Simulation summary

We ran r2SCAN+rVV10//rev-vdW-DF2 on the reaction C2H2* → 2 CH* on Si-terminated tetragonal MoSi2(112) precovered with 7.3 Si per nm² (1.24 nm² cell) (remark: not checked against measurements; the surface itself rearranges; the layer rearranges into a lower form than its reference; the search may have missed a lower arrangement of the layer) and found that its energy change of the surface reaction, each species adsorbed on its own is 0.25 eV.